Calculated properties

r²SCAN gives a vacant O site near the interface of amorphous Al2O3 on bixbyite-phase In2O3(001) (0.1 Å from interface 1 in a-Al2O3, coordinated by 2 Al and 2 In) (remark: one site in one model; shallow levels aren't counted; a nearby site is lower; a lower state of another sort isn't counted; a lower structure may be missing) a q (stable for all E_F in the bixbyite In2O3 gap) of 2 e.